crystal & system & functional & remark & quadrupole coupling C_Q of ¹⁷O [MHz] \\
\hline
amorphous In-Ga oxide (In:Ga = 1:2) & O atom (bonded to 2 In and 1 Ga; 2.18 Å from the defect) at an O vacancy with one H 4.3 Å away (charge +1; as H on metal; the missing O was bonded to 1 In and 2 Ga; the metals nearest to the vacant site are Ga at 1.9 Å, In at 2.0 Å, Ga at 2.3 Å, In at 2.9 Å and Ga at 3.5 Å) & HSE06 on r²SCAN geometries & such values missed their lab check; a learned potential made the glass & 5.67 \\